First-principles data

compound, symmetry, system, method, remark, result
P42/nmc tetragonal modification of ZrO₂, -, "-2% biaxial strain relative to the polar phase's (111) plane, lowest-energy orientation for this phase", PBEsol, not checked against measurements, ⟨ε_∞⟩ 5.57
amorphous In-Ga-Zn oxide (In:Ga:Zn = 1:1:2), -, "Ga atom (bonded to 4 O; 3.11 Å from the defect) at an O vacancy (charge +2; the missing O was bonded to 1 In, 1 Ga and 2 Zn; nearest metals Zn at 1.8 Å, In at 2.3 Å, Zn at 2.5 Å, Zn at 3.0 Å and Ga at 3.1 Å)", r2SCAN, "not checked against measurements; a learned potential made the glass; includes a lasting rearrangement of the glass; without the cell's charged background, about 0.2 eV higher per unit of positive charge; with the core hole its sign may differ", initial-state Ga 1s core-level binding energy shift relative to the Ga average in the defect-free film 0.02 eV; defect-induced initial-state shift in the Ga 1s binding energy of the same atom 0.22 eV
HfZrO₄, "Pc, No. 7", "H at an interstitial site next to a C substitutional on O, ordered alloy, ground-state structure in each charge state", HSE06, its two charges lie on unlike sites or axes; not checked against measurements, "CTL (-1/-3) referenced to the valence band edge, cell volume changed hydrostatically by -1.5% 4.881 eV; CTL (-1/-3) referenced to the valence band edge, cell volume changed hydrostatically by +1.5% 4.795 eV; defect level E(-1/-3) − E_v, (001) biaxial strain of -2% 4.839 eV; defect level E(-1/-3) − E_v, (001) biaxial strain of +2% 4.788 eV; Fermi level above E_V at which the stable charge state changes between -1 and -3, at -1% strain under uniaxial stress along [100] 4.807 eV; Fermi level above E_V at which the stable charge state changes between -1 and -3, at +1% strain under uniaxial stress along [100] 4.862 eV"
reaction AlH2(acac)* → AlH(acac)* + H* on Cu(111), -, acac: acetylacetonate, rev-vdW-DF2, this method puts whole depositions too far uphill, ΔE of reaction with adsorbates at infinite separation -0.27 eV
the gas-phase dissociative ionization e⁻ + MoHCl3 → MoHCl2 + Cl⁺ + 2 e⁻, -, -, ωB97M-V//ωB97X-D3(BJ), not checked against measurements, thermochemical threshold at 0 K 16.80 eV
SiH₂I₂* → SiH₂I* + I* on the Si-terminated tetragonal MoSi₂(112) surface, -, -, RPBE//rev-vdW-DF2, -, "apparent activation barrier, referenced to the gas-phase reactant 0.36 eV"
gaseous GaMe2(SMe), -, name: (methanethiolato)dimethylgallium, PBE0-D3(BJ)//ωB97X-D3(BJ), not checked against measurements, vertical ionization energy 8.73 eV; adiabatic ionisation potential (AIP) 8.25 eV; adiabatic electron affinity 0.15 eV; vertical detachment energy of the anion 1.07 eV
hydrogenated a-C containing 36 atom % H (C₉₆H₅₄ supercell), -, "one NO molecule, diffusion bottleneck in a single cell, its center 1.7 Å from the closest atom of the guest-free glass, closest contact d(N–H) = 1.81 Å", r2SCAN on r2SCAN+rVV10 geometries, not checked against measurements; the glass is a bond-switching model; the search can miss sites where the gas takes an electron or reacts, "overall permeation barrier along the optimal minimum-energy path (MEP) through the glass, referenced to the isolated gas species 1.01 eV; overall diffusion barrier along the optimal minimum-energy path (MEP) through the glass, referenced to the lowest-energy site 1.21 eV"
cristobalite-like GeSe₂, "I4̄2d, No. 122", "Sb substitutional on Ge, chemical potentials referenced to the elemental phases", rev-vdW-DF2 with HSE06 band edges, not checked against measurements, energy of defect formation with the Fermi level at the gap centre 0.89 eV; most stable charge state with the Fermi level at midgap -1 e
Br + Ru system (two neutral atoms in free space), -, "collision: head-on, energy: CM frame, electronic state: lowest found", scalar-relativistic MP2, not checked against measurements, minimum approach distance at an energy of 1000 eV 0.639 angstrom; minimum approach distance at an energy of 3000 eV 0.4604 angstrom
"PtSi(011) surface reaction SiCl₂OC(CH₃)(CHC(CH₃)(O)) → SiClOC(CH₃)(CHC(CH₃)(O)) + Cl (all species adsorbed, Si termination, axes b < a < c)", -, -, rev-vdW-DF2, "this method missed its lab check; the barrier may be far too high, as the path may not begin at the reactant's lowest pose", "E_TS − E_IS, with the adsorbed reactant as initial state 0.40 eV"
"Si(100)-2×1 surface saturated with H–Si–Si–NH₂ dimers, all oriented the same way within a row", -, "C atom (in C9H24HfN3; bonded to 3 H and C; one of 3 alike) of the adsorbed product of the step N-H* + Hf(NEtMe)4 → N-Hf(NEtMe)3* + HNEtMe, surface coverage 0.85 nm⁻²", r2SCAN+rVV10, the product may have lower forms, internuclear distance of the carbon-hydrogen bond 1.09 angstrom; carbon–carbon bond length 1.53 angstrom; height h above the top non-H atom of the adsorbate-free slab 3.0 angstrom
4H-SiC, P63mc, "Si on C's site, 4H polytype, charge +1, spin 1/2, on the quasi-cubic site of C, about C1 symmetry, nucleus: Si with 3 C at 1.87 to 1.88 Å and 1 Si at 2.16 Å, 2.16 Å from the atom with the most spin", DD-PBE0 on HSE06 geometries, -, ∫(ρ↑ − ρ↓) dV over the atom's Voronoi cell 0.002 electrons
the reaction CH3NH2* → CH2NH2* + H* on Al/Ni-terminated NiAl(110), -, -, r2SCAN+rVV10//rev-vdW-DF2, the same calculation in rev-vdW-DF2 missed its lab check, "E_TS − E_IS, with the adsorbed reactant as initial state 1.37 eV; apparent activation barrier, referenced to the gas-phase reactant 0.18 eV"
TS of the ligand exchange AlCl₃(g) + SiH(CH₃)₃(g) → AlHCl₂(g) + SiCl(CH₃)₃(g), -, singlet pathway, ωB97X-D3(BJ), -, d(Al–Cl) of the breaking bond 2.18 angstrom; Mayer bond order of the scissile aluminum–chlorine bond 0.82; d(Si–H) of the breaking bond 1.79 angstrom; Mayer bond order of the scissile silicon–hydrogen bond 0.39; length of the developing aluminum–hydrogen bond 1.62 angstrom; MBO(Al···H) for the bond being formed 0.54
gaseous Mo(O2CH)2, -, name: bis(formato)molybdenum, ωB97M-V//ωB97X-D3(BJ), -, energy of the relaxed cation relative to the cation at the neutral geometry -0.61 eV